DFT results

a regular Hf atom (as a self-trapping site) near the interface of amorphous HfO2 on amorphous InGaZn4O7, 0.6 Å into the amorphous HfO2 from interface 1, at a site bonded to 5 O by HISS (remark: one site in one model; shallow levels aren't counted) → thermodynamically stable charge state for all Fermi levels in the gap of amorphous InGaZn$_4$O$_7$ 0.00 e
a regular Zn atom (as a self-trapping site) near the interface of amorphous Al2O3 on amorphous InGaZn4O7, 3.5 Å into the amorphous InGaZn4O7 from interface 2, at a site bonded to 4 O by HISS (remark: one site in one model; shallow levels aren't counted) → thermodynamically stable charge state for all Fermi levels in the gap of amorphous InGaZn$_4$O$_7$ 0.00 e